With HSE06//r2SCAN+rVV10, we obtain for the reaction N(surface) + 3 HF(g) → 3 F(surface) + NH3(g) on restructured clean β-Si3N4(0001) after N-to-F exchange of 0.7 N nm⁻² at 3 F per N removed (cell area 1.50 nm²) (remark: not checked against measurements; a rebuilt layer, which a real surface needn't reach; its edge-sharing tetrahedra may be unusually reactive) a mean ΔE_rxn from zero up to this coverage of -7.96 eV. Calculations on the reaction Cl(g) → Cl(surface) on Cl-passivated Si(111) slab, one Cl per top Si atom, with 5.2 Cl per square nanometre adsorbed on it (cell area 1.15 nm²) with HSE06//r2SCAN+rVV10 (remark: r2SCAN+rVV10 missed its lab check on metals; a rebuilt layer, which a real surface needn't reach) yield a mean ΔE_rxn from zero up to this coverage of -2.20 eV. Calculations on the reaction OH(surface) + HF(g) → F(surface) + H2O(g) on a-HfO2 (initially 6.7 OH/nm²) with 3.3 OH/nm² replaced by F (cell area 1.20 nm²) with RPA@PBEsol//r2SCAN+rVV10 (remark: not checked against measurements; a rebuilt layer, which a real surface needn't reach; one patch of a glass that a learned potential made) yield a mean ΔE_rxn from zero up to this coverage of -0.50 eV. Calculations on the reaction S(g) → S(surface) on S/Cu(111) with 1.5 S atoms nm⁻² adsorbed on the originally clean surface (cell area 0.66 nm²) with rev-vdW-DF2//r2SCAN+rVV10 (remark: r2SCAN+rVV10 missed its lab check) yield a mean ΔE_rxn from zero up to this coverage of -4.44 eV. Calculations on the reaction 1/2 S2(g) → S(surface) on S/Al(111) with 7.3 S atoms nm⁻² adsorbed on the originally clean surface (cell area 0.83 nm²) with r2SCAN+rVV10 (remark: this method missed its lab check; a rebuilt layer, which a real surface needn't reach) yield a mean ΔE_rxn from zero up to this coverage of -2.58 eV and an average ΔE of reaction over the coverage range from 4.8 per nm² to the present coverage of -2.46 eV. With RPBE//r2SCAN+rVV10, we obtain for the reaction HCl(g) → HCl(surface, split or whole) on rearranged amorphous SiO2 with free OH groups after adsorption of 5.5 HCl/nm² (cell area 1.45 nm²) (remark: not checked against measurements; a rebuilt layer, which a real surface needn't reach; its edge-sharing tetrahedra may be unusually reactive; one patch of a glass that a learned potential made) a mean ΔE_rxn from zero up to this coverage of -0.45 eV and an average ΔE of reaction over the coverage range from 4.1 per nm² to the present coverage of 0.00 eV. With r2SCAN+rVV10, we obtain for the reaction O(surface) + 2 HF(g) → 2 F(surface) + H2O(g) on initially bare wurtzite ZnO(10-10) after replacing 3.0 O per nm² by 2 F apiece (cell area 1.34 nm²) (remark: not checked against measurements) a mean ΔE_rxn from zero up to this coverage of -1.71 eV and an average ΔE of reaction over the coverage range from 1.5 per nm² to the present coverage of -1.66 eV. Calculations on the reaction 1/2 F2(g) → F(surface) on InP(110) surface carrying 10.9 adsorbed fluorine atoms per nm², with no adsorbates beforehand (cell area 1.47 nm²) with RPBE//r2SCAN+rVV10 (remark: r2SCAN+rVV10 missed its lab check on metals; a rebuilt layer, which a real surface needn't reach) yield a mean ΔE_rxn from zero up to this coverage of -3.00 eV and an average ΔE of reaction over the coverage range from 8.2 per nm² to the present coverage of -2.77 eV. With rev-vdW-DF2//r2SCAN+rVV10, we obtain for the reaction HCl(g) → HCl(surface, split or whole) on initially clean α-Al2O3(0001) surface after adsorption of 15.3 HCl molecules per nm² (cell area 1.37 nm²) (remark: not checked against measurements; a rebuilt layer, which a real surface needn't reach) a mean ΔE_rxn from zero up to this coverage of -0.64 eV and an average ΔE of reaction over the coverage range from 10.2 per nm² to the present coverage of 0.40 eV. With r2SCAN+rVV10, we obtain for the reaction H2O(g) → O(surface) + H2(g) on RuAl(110) surface carrying 23.9 adsorbed oxygen atoms per nm², with no adsorbates beforehand (cell area 1.00 nm²) (remark: this method missed its lab check; a rebuilt layer, which a real surface needn't reach; r2SCAN+rVV10's magnetism here may be an artefact) a mean ΔE_rxn from zero up to this coverage of -1.44 eV. With r2SCAN+rVV10, we obtain for the reaction Br(g) → Br(surface) on initially bare Ge(100), with buckled dimers (p(2×2)), after adsorbing 1.6 Br per nm² (1.28 nm² cell) (remark: this method missed its lab check on metals) a mean ΔE_rxn from zero up to this coverage of -3.19 eV. Calculations on the reaction HCl(g) → HCl(surface, split or whole) on hydroxylated anatase TiO2(001) at 4.7 terminal OH per 100 Å² after adsorbing 6.2 HCl per 100 Å² (cell area 1.28 nm²) with HSE06//r2SCAN+rVV10 (remark: not checked against measurements) yield a mean ΔE_rxn from zero up to this coverage of -0.58 eV and an average ΔE of reaction over the coverage range from 4.7 per nm² to the present coverage of -0.16 eV. Calculations on the reaction 1/2 H2(g) → H(surface) on monolayer MoS2, after adsorbing 11.5 H per nm² (1.40 nm² cell) with RPBE//r2SCAN+rVV10 (remark: not checked against measurements; a rebuilt layer, which a real surface needn't reach) yield a mean ΔE_rxn from zero up to this coverage of 0.97 eV and an average ΔE of reaction over the coverage range from 8.6 per nm² to the present coverage of 0.92 eV. With rev-vdW-DF2//r2SCAN+rVV10, we obtain for the reaction H(surface) + HBr(g) → Br(surface) + H2(g) on Si0.5Ge0.5(100)-(2×1), one H per dimer atom, with 0.8 H per nm² then replaced by Br (cell area 1.23 nm²) (remark: r2SCAN+rVV10 missed its lab check on metals; one random arrangement of the alloy) a mean ΔE_rxn from zero up to this coverage of -0.92 eV. Calculations on the reaction HF(g) → HF(surface, split or whole) on surface-fluorinated bixbyite In2O3(111) (3.4 × 10¹⁴ bridging F/cm²) after HF uptake of 0.6 × 10¹⁴ cm⁻² (cell area 1.78 nm²) with RPBE//r2SCAN+rVV10 (remark: not checked against measurements) yield a mean ΔE_rxn from zero up to this coverage of -0.67 eV. Calculations on the reaction HF(g) → HF(surface, split or whole) on rearranged form of hydroxylated hexagonal La2O3(0001), with OH, after adsorbing 5.0 HF per nm² (1.20 nm² cell) with r2SCAN+rVV10 (remark: not checked against measurements; a rebuilt layer, which a real surface needn't reach) yield a mean ΔE_rxn from zero up to this coverage of -2.15 eV and an average ΔE of reaction over the coverage range from 3.3 per nm² to the present coverage of -2.19 eV. Calculations on the reaction N(g) → N(surface) on initially bare Mo(110), after adsorbing 14.3 N per nm² (0.84 nm² cell) with rev-vdW-DF2//r2SCAN+rVV10 (remark: r2SCAN+rVV10 missed its lab check; a rebuilt layer, which a real surface needn't reach) yield a mean ΔE_rxn from zero up to this coverage of -6.52 eV. With rev-vdW-DF2//r2SCAN+rVV10, we obtain for the reaction HF(g) → F(surface) + 1/2 H2(g) on Ru(0001) slab with a (2×2) O_hcp adlayer at ¼ ML and 4.0 added F adatoms per nm² (cell area 1.01 nm²) (remark: r2SCAN+rVV10 missed its lab check) a mean ΔE_rxn from zero up to this coverage of -0.26 eV. With HSE06//r2SCAN+rVV10, we obtain for the reaction O(surface) + F2(g) → 2 F(surface) + 1/2 O2(g) on rearranged fluorinated monoclinic ZrO2(-111) with surface F, after 2-for-1 replacement of oxygen by fluorine (0.8 O replaced per nm²) (cell area 1.33 nm²) (remark: not checked against measurements; a rebuilt layer, which a real surface needn't reach) a mean ΔE_rxn from zero up to this coverage of -4.10 eV. With r2SCAN+rVV10, we obtain for the reaction H2O(g) → O(surface) + H2(g) on 4H-SiC(0001), with one H on each top Si atom, after adsorbing 1.0 O per nm² (cell area 0.98 nm²) (remark: this method missed its lab check on metals; on the hexagonally stacked one of this polytype's two terraces) a mean ΔE_rxn from zero up to this coverage of -0.97 eV. Calculations on the reaction 1/2 Cl2(g) → Cl(surface) on initially bare AlN(10-10), after adsorbing 4.3 Cl per nm² (0.93 nm² cell) with HSE06//r2SCAN+rVV10 (remark: not checked against measurements; a rebuilt layer, which a real surface needn't reach) yield a mean ΔE_rxn from zero up to this coverage of -1.86 eV and an average ΔE of reaction over the coverage range from 2.2 per nm² to the present coverage of -2.10 eV.